First-principles data

Within rMS-RPBEl, orthorhombic AlAgSeS in I212121, orthorhombic is found to have an energy of mixing from AgAlSe2 and AgAlS2 in the I-42d structure of 5.595 meV/atom.
monoclinic Al2Ag2SeS3 in C2, monoclinic was studied in rMS-RPBEl, where its energy of mixing from AgAlSe2 and AgAlS2 in the I-42d structure equals 3.960 meV/atom.